Calculated properties

La/Sc co-doped CaTiO₃ perovskite (2 La replacing Ca and 2 Sc replacing Ti per 8 f.u.), stress-free P1 structure, one SQS configuration, axes of the pseudocubic cell with a ≤ b ≤ c by r2SCAN+rVV10 (remark: not checked against measurements; the perovskite cell's tilts and polarity may come from its cation order; functionals disagree on how polar it is; includes local shifts around the defects) => mean polar displacement of Ti along a 0.030 Å, mean polar displacement of Ti along b 0.004 Å, mean polar displacement of Ti along c 0.042 Å
the gas-phase reaction As(OtBu)3 + NH3 → As(NH2)(OtBu)2 + tBuOH by transition-state theory on ωB97M(2)//PBE0-D3(BJ) (remark: not checked against measurements; the barrier from the reactants' complex may be much higher) => log10 of the rate per molecule in s⁻¹ under 100 Pa of the co-reactant (200 °C) -15.9, log10 of the rate per molecule in s⁻¹ under 100 Pa of the co-reactant (300 °C) -12.8, log10 of the rate per molecule in s⁻¹ under 100 Pa of the co-reactant (400 °C) -10.5
first intermediate in the aqueous cleavage of the Si-O bond of Si(OCH3)2(CH2OC(O)(C(CH3)(=CH2)))-OCH3 by acid hydrolysis with H3O⁺, 3 further explicit waters, etchant at 1 mol/L, associative path; at this point: adduct by B3LYP-D4/C-PCM => Si-O distance (bond to the leaving group) 1.642 Å
amorphous HfO₂ with 6.7 OH per 100 Å² of surface, reaction MoO2Cl2 → MoO2Cl* + Cl* at a full inhibitor layer of (dimethylamino)trimethylsilane (bound by SiMe3(NMe2) + H* → SiC3H9* + C2H7N; 2.5 per nm²), in-plane cell area 1.19 nm² by optB88-vdW//r2SCAN+rVV10 (remark: not checked against measurements; one patch of a glass that a learned potential made) => transition-state energy (relative to the separated reactants) 0.13 eV, activation barrier (from the adsorbed state) 1.22 eV, shift of the transition-state energy by the inhibitor (inhibited less uninhibited surface, each at its best site) 1.64 eV
initially bare Si(100), with buckled dimers (p(2×2)), after adsorbing 0.8 HF per nm², 1.18 nm² cell by HSE06//r2SCAN+rVV10 (remark: r2SCAN+rVV10 missed its lab check on level shifts) => highest occupied level of the slab (relative to vacuum) -5.64 eV, lowest unoccupied level of the slab (relative to vacuum) -4.72 eV
amorphous In-Ga-Zn oxide (In:Ga:Zn = 3:2:1), O atom (neighbours Zn at 1.99 Å (which has 4 O), In at 2.16 Å (5 O), In at 2.17 Å (6 O), In at 2.46 Å (3 O); 2.4 Å from the defect) at an O vacancy (charge 0; the missing O was bonded to 3 In and 1 Ga; nearest metals In at 1.4 Å, Ga at 2.1 Å, In at 2.3 Å, In at 2.6 Å and Zn at 3.3 Å) by HSE06 ΔSCF on r2SCAN geometries (remark: not checked against measurements; a learned potential made the glass; it may ionize in a larger cell) => core-level O 1s binding-energy shift (relative to its element's mean in the defect-free film) 0.02 eV
gas-phase dissociative ionization e⁻ + InCl3(thf) → InCl2(thf) + Cl⁺ + 2 e⁻, thf: tetrahydrofuran by r2SCAN-D4//ωB97X-D3(BJ) (remark: not checked against measurements) => thermochemical threshold energy at 0 K 16.95 eV
a-Si₃N₄ surface bearing 4.3 NH₂ groups and 4.3 NH groups per nm², reaction N-H* + MoF6 → N-MoF5* + HF at a full inhibitor layer of acetic acid (bound by AcOH + NH2* → C2H3O2* + NH3; 4.3 per nm²), cell footprint 1.16 nm², gas pressure set to 10 Pa by transition-state theory on r2SCAN+rVV10 (remark: not checked against measurements; its edge-sharing tetrahedra may be unusually reactive; one patch of a glass that a learned potential made; the slab has a lower form; with estimated vibrations) => log10 of the net rate per site in s⁻¹, ignoring competing reactions (250 °C) -4.3, log10 of the net rate per site in s⁻¹, ignoring competing reactions (400 °C) -3.4, log10 of the net rate per site in s⁻¹, ignoring competing reactions (550 °C) -2.8
rhombohedral GaInZnO₄ in R3m, point defect Bi_Zn by r²SCAN => distance from the Bi atom to its nearest neighbour, O (charge +3) 2.03 Å, displacement of the Bi atom from the lattice site (charge +3) 0.06 Å, distance from the Bi atom to its nearest neighbour, O (charge +2) 2.12 Å, displacement of the Bi atom from the lattice site (charge +2) 0.01 Å, distance from the Bi atom to its nearest neighbour, O (charge +1) 2.20 Å, displacement of the Bi atom from the lattice site (charge +1) 0.05 Å
gas-phase reaction Mg(OEt)2 + H2O → Mg(OH)(OEt) + EtOH by PBE0-D3(BJ) => magnitude of the transition state's imaginary frequency 792 cm-1, O-H distance in the transition state (breaking bond) 1.193 Å, Mg-O distance in the transition state (breaking bond) 1.934 Å, O-H distance in the transition state (forming bond) 1.235 Å, Mg-O distance in the transition state (forming bond) 1.963 Å
missing O atom with N added, near the boundary of amorphous HfO₂ on amorphous InGaZn₄O₇, depth in a-InGaZn₄O₇ = 1.8 Å, relative to interface 1 by HSE06 (remark: one site in one model; shallow levels aren't counted; includes a wider rearrangement of the stack) => stable charge with the Fermi level at the VBM of amorphous InGaZn4O7 4 e, stable charge with the Fermi level at the CBM of amorphous InGaZn4O7 -1 e
wet-etch step in which aqueous HF₂⁻ breaks the Sn-O bond of the SnO₂ cluster model Sn(OH)₃-OSn(OH)₃, 1 further explicit water, etchant at 1 mol/L, a path on which the metal first binds the new group by ωB97M-V/SMD//B3LYP-D4 (remark: this method missed its lab check; the metal has fewer neighbors than in many solids, so may react far more easily than its film; the metal may hold too few waters; with so few waters the separated reactants lie too high, so the etchant seems too reactive; ωB97M-V's barriers on metals are below measured ones; forms with a further bridge, which can be much lower, were left out) => gas-phase electronic part of the Gibbs energy barrier at 25 °C 34.8 kJ/mol, continuum solvation part of the Gibbs energy barrier at 25 °C 12.2 kJ/mol, zero-point part of the Gibbs energy barrier at 25 °C -2.1 kJ/mol, thermal enthalpy part of the Gibbs energy barrier at 25 °C -0.7 kJ/mol, entropic (-TΔS) part of the Gibbs energy barrier at 25 °C 0.8 kJ/mol
zinc-blende Si₀.₅Ge₀.₅ in F4̄3m, point defect Pt_Si, ordered alloy, total magnetic moment 1 μB for q = -1 and 0 μB for q = -2 by HSE06 (remark: the same atoms are lower as another defect; the spin is unsure) => mass-weighted displacement ΔQ between the charge states (-1/-2) 3.38 amu^½ Å, largest displacement of an atom between the charge states (-1/-2) 0.17 Å
HfO₂ with the monoclinic P21/c structure and dual cation substitution by La (12.5%) and W (6.25%), 0 GPa, Hf₂₆La₄W₂O₆₄ quasirandom supercell, single configuration by LDA (remark: not checked against measurements; the monoclinic phase is strongly distorted) => shortest edge of the pseudocubic cell 5.115 Å, middle edge of the pseudocubic cell 5.148 Å, longest edge of the pseudocubic cell 5.373 Å
free pair of neutral nitrogen and osmium atoms, lowest-energy electronic solution found, head-on encounter, energy as ECM by scalar-relativistic r2SCAN (remark: not checked against measurements; lacks spin-orbit coupling, which matters here) => distance of closest approach (at 1 eV) 1.283 Å, distance of closest approach (at 3 eV) 1.250 Å, distance of closest approach (at 10 eV) 1.168 Å, distance of closest approach (at 30 eV) 1.036 Å, distance of closest approach (at 100 eV) 0.847 Å
gaseous Y(iPr-fmd)2⁻, singlet, anion of: bis(N,N'-diisopropylformamidinato)yttrium by r2SCAN-D4//ωB97X-D3(BJ) (remark: a ground state's spin is unsure; more diffuse functions might bind the anion more; the ion is at best metastable) => electronic energy of the triplet relative to the singlet -0.10 eV